{"compound": "reaction Cu(dmap)2* → Cu(dmap)* + dmap* on Al-terminated θ-CuAl2(001) precovered with 10.9 O per nm²", "system": "1.83 nm² cell, dmap: 1-dimethylamino-2-propoxide", "method": "r2SCAN+rVV10//rev-vdW-DF2", "remark": "this method puts whole depositions too far uphill; the surface itself rearranges; the layer rearranges into a higher form than its reference, and a lower one may exist; an adsorbed state may be short-lived; it may split as it lands; the layer rearranges into a lower form than its reference; the layer has a lower arrangement that the search missed", "ΔE_rxn (species adsorbed separately) [eV]": -2.61}
{"compound": "IrF dissociation step (IrF(a) → Ir(a) + F(a)) on Ir(111) with an existing boron adlayer of 23.3 atoms/nm²", "system": "cell cross-section 1.03 nm^2", "method": "r2SCAN+rVV10//rev-vdW-DF2", "remark": "this method puts whole depositions too far uphill; the surface itself rearranges; the search may have missed a lower arrangement of the layer", "ΔE_rxn (species adsorbed separately) [eV]": -0.92}